Mg2SnSi2O8 (space group C2/m) by B3LYP => calculated minimum direct band gap 6.168 eV
Pd2TeSeO6 (space group Cm), +2% [010] uniaxial strain, lateral dimensions fixed by GW (G0W0@HSE06) => calculated minimum direct band gap 3.107 eV
CaZrSeO6 (space group P312), cell parameters taken from CaZrTeO6 by r2SCAN meta-GGA => calculated minimum direct band gap 2.425 eV
CTe2 (space group Pbcn) by DFT-LDA => calculated minimum direct band gap 0.420 eV
HfZrTiSe6 (space group Cm) by HSE06+D3(BJ) => calculated minimum direct band gap 0.755 eV
ZnAl2GeN4 (space group I-42m) by GGA-PBEsol => calculated minimum direct band gap 2.819 eV
C2Cl3N (space group P2_1/c), under 1.5 GPa by GW (G0W0@r²SCAN) => calculated minimum direct band gap 7.533 eV
BiSe2 (space group C2/m), uniaxial strain ∥ [010]: -2.4% by HSE06+D3 => calculated minimum direct band gap 1.302 eV, strain-induced change in total energy 3.160 meV atom⁻¹, uniaxial tensile stress (negative in compression) -1.503 GPa
K2AcBiSe4 (space group P2/m) by HSE06 hybrid DFT => calculated minimum direct band gap 2.534 eV, orientationally averaged effective hole mass (harmonic average) 0.905 m_e
HgGaCl4 (space group P-1), at 1 GPa by GW (G0W0@r²SCAN) => calculated minimum direct band gap 5.207 eV
NiAs-type BaO (space group P6_3/mmc), -2.4% (11-20) biaxial strain, out-of-plane dimension fixed by GW (G0W0@PBEsol) => calculated minimum direct band gap 3.700 eV, median optical excitation energy 9.294 eV; vs experimental value: unstrained BaO (NaCl type, Fm-3m): smallest direct gap = 3.98 eV (single crystal, 2 K, direct gap at X point)
Pb6SSeTe4 (space group Cm), -3% biaxial strain in the (100) plane, other dimensions held by HSE06 hybrid DFT => calculated minimum direct band gap 0.724 eV, strain-induced change in total energy 20.84 meV atom⁻¹, avg. in-plane stress (+ = tension) -3.935 GPa
Ag2ZnSnS3Te (space group Cm) by MN15 => calculated minimum direct band gap 2.309 eV
C4H10Cl2N10Zn (space group C2/c), at 12 GPa by DFT-LDA => calculated minimum direct band gap 4.132 eV
WMoS3Se, nanosheet, uniaxial ΔL/L_0 = -2% along the in-plane direction orthogonal to a shortest lattice vector by GW (G0W0@r²SCAN) => calculated minimum direct band gap 2.682 eV
Cd2SbPO6 (space group Cmcm) by GGA-PBEsol => calculated minimum direct band gap 2.773 eV
C6H8N2O2 (space group P2_1/c), under 6 GPa by HSE06+D3(BJ) => calculated minimum direct band gap 3.130 eV
Mg3Cd2ZnS6 (space group P-4m2) by BEEF-vdW => calculated minimum direct band gap 2.252 eV
CsCdTlP2 (space group C2/m) by HSE06 hybrid DFT => calculated minimum direct band gap 0.687 eV
PbSnS3 (space group P4/mbm) by r2SCAN meta-GGA => calculated minimum direct band gap 0.772 eV; vs experimental value: PbSnS3 (orthorhombic, Pnma): band gap = 1.05 eV
Rb3K2LiSb2 (space group R-3m) by GW (G0W0@HSE06) => calculated minimum direct band gap 1.851 eV
Mg2Sn3ZnO6 (space group Pm) by TPSSh => calculated minimum direct band gap 2.086 eV, median optical excitation energy 5.945 eV
YCO (space group C2/m) by PBEsol+SOC => calculated minimum direct band gap 2.940 eV
Sr2AlNbO6 (space group P4/mmm) by HSE06 hybrid DFT => calculated minimum direct band gap 2.513 eV